Calculated properties

triclinic SnPb2Si3C4Ge2 (space group #1) by GGA-PBEsol -> density of states within about 0.4 eV of the Fermi level 0.261 states/eV per atom, energy of mixing from Sn3Si3C4Ge2 and Pb3Si3C4Ge2 in the Cm structure -11.42 meV/atom
trigonal TiPtTe4 (space group #164), point defect Va_{Te} (q = 0) (next to 3 Pt), 24-atom supercell, elemental reference states by GGA-PBEsol (remark: doubtful: it includes the strain energy of another functional's geometry) -> defect formation energy 1.77 eV
(0 0 1)-oriented orthorhombic NbSn surface (space group #63), d_slab = 4.4 Å by GGA-PBEsol -> density of states within about 0.2 eV of the Fermi level 1.039 states/eV per atom
monoclinic InGaAl3O8 (space group #8) by DFT-LDA -> computed band gap 0.00 eV
In3GaP2Sb2 (space group R3m), (11-20) surface, 8.6 Å film by HSE -> ionization potential 5.26 eV
(1 0 0)-oriented tetragonal Zr4TiIn3 surface (space group #139), d_slab = 8.7 Å by HSE03 -> density of states within about 0.2 eV of the Fermi level 0.883 states/eV per atom
orthorhombic Ca2CuO3 (dicalcium cuprate) (space group #71), point defect Sn_{Ca}, 1 out of 10 by AM05 -> density of states within about 0.4 eV of the Fermi level 0.161 states/eV per atom
Ta2Al3 (space group Fdd2) by r2SCAN+SOC (remark: doubtful: it includes the strain energy of another functional's geometry) -> energy of formation -0.26 eV per atom [measured: Ta2Al3 (phase not stated): formation enthalpy = -94.6 kJ/mol (298 K, Knudsen effusion mass spectrometry)]
tetragonal Hg7STe6 (space group #119), point defect Cu_{Hg} (site 4 of 4), 1 out of 14 by SCAN+rVV10 (remark: doubtful: it includes the strain energy of another functional's geometry) -> substitution energy 0.26 eV
(0 1 0)-oriented monoclinic YInSe3 surface (space group #11), d_slab = 14.5 Å by PET-OMat-S (machine-learned potential) (remark: doubtful: the cells may differ in a second way, such as a distortion that only some of them made, so their differences needn't come from the stated change) -> surface energy 0.43 J/m²
monoclinic PtCu5 (space group #8), point defect Li_{Cu} (site 5 of 5), 1 out of 30 by r²SCAN -> lattice constant a 9.431 Å, lattice constant b 2.695 Å, lattice constant c 6.030 Å, mean distance from the doped site to its 12 nearest neighbours 2.607 Å, change in volume per atom -0.009 %
Sc2CoSi2 (space group P4/mbm) by HSE -> density of states within about 0.4 eV of the Fermi level 0.454 states/eV per atom